Computed values

r2SCAN+rVV10 gives the band of the Si-O stretch of OH bonded to Si (mixed with the motion of the slab's own bonds; the higher in wavenumber of 2 such; one mode per cell) at the reacting site before the step O-HfCl3* + H2O2 → O-HfCl2(OOH)* + HCl (earlier: HfCl4 binds at O-H and loses Cl as HCl) on hydroxylated α-cristobalite SiO2(101) (single silanols, 4.9 OH/nm²) (lateral cell size 1.6 nm²) (remark: not checked against measurements) an infrared intensity per cell for polarization perpendicular to the surface of 5.1 km/mol.